Simulation summary

melt-quenched amorphous InGaZnO$_{4}$ (quench rate 270 K/ps), O atom (bonded to 3 In and 1 Ga; 2.65 Å from the defect) at an O vacancy (charge 0; the missing O was bonded to 2 In and 1 Ga; nearest metals Ga at 1.6 Å, In at 1.7 Å, In at 2.5 Å, In at 3.5 Å and In at 3.5 Å)
functional: HSE06 on r2SCAN geometries
remark: such values missed their lab check; a learned potential made the glass
¹⁷O quadrupole coupling C_Q (eQV_zz/h): 3.21 MHz